compound; symmetry; method; remark; transverse acoustic velocity vT in polycrystalline form [km s⁻¹]; Debye temperature derived from elastic moduli [K]
Sr2YAgS4; P2/m; PBEsol; -; 2.539; 295.6
orthorhombic Ti2Ni3Pd3; C222, No. 21; PET-OMat-S (machine-learned potential); -; 2.901; 405.7
orthorhombic SrScAlTeSe3; Aem2, No. 39; PBEsol; -; 1.855; 202.2
triclinic SrAu2SiS3Se; P1, No. 1; PBEsol; -; 1.241; 145.4
Hg4Zn4Se7S; P1; MACE-MPA-0 (machine-learned potential); -; 1.669; 186.8
triclinic CuHg2GaSe3S; P1, No. 1; PET-OMAD-S (machine-learned potential); -; 1.672; 194.2
triclinic ordered Sn0.5Ge0.5Te0.75Se1.25; P1, No. 1; PET-MAD-S 1.6 (machine-learned potential); -; 1.468; 153.4
monoclinic Pt4Pd3Au5; Cm, No. 8; PBEsol; -; 1.669; 224.6
monoclinic Cu2MgSiSeSTe2; Cm, No. 8; PBEsol; -; 2.169; 253.8
monoclinic NaLa2RuO6; C2/m, No. 12; PBEsol; not the ground state; 2.132; 304.0
orthorhombic Sc2WN4; Fddd, No. 70; PBEsol; -; 3.058; 437.8
orthorhombic SrIn5Pd2; Immm, No. 71; PBEsol; -; 1.900; 222.5
Sc4InN5; Immm; r2SCAN; -; 5.306; 769.0
orthorhombic Sc2AlN3; Cmcm, No. 63; PBEsol; -; 6.202; 936.3
monoclinic Y6Cr2InN3; C2/m, No. 12; MACE-MPA-0 (machine-learned potential); not the ground state; 2.397; 291.9
trigonal Fe2Co3Sn; P-3m1, No. 164; HSEsol; -; 3.404; 485.9